Task: estimate the r2SCAN meta-GGA result for brittle cleavage along a (100) sheet of Pb solutes occupying Mo lattice sites in Mo (Im-3m, no. 229) (1 Pb per 4 primitive in-plane unit cells (planar density 2.52 × 10¹⁴ cm⁻²), electrically neutral cell, fracture plane between layers initially 1.58 Å apart) (remark: this method missed its lab check; r2SCAN probably overstates the clean faces' magnetism).
Answer: change in the relaxed work of separation per Pb atom (its segregation energy from the crystal to the new surface, negative if it embrittles) -4.25 eV and relative change in the relaxed work of separation (from the pure crystal's) -25.2 %